{"formula": "gaseous RhCp(OH2)⁺", "case": "doublet, cation of: aqua(cyclopentadienyl)rhodium", "xc": "ωB97X-D3(BJ)", "zero-point energy EZP [eV]": 2.967}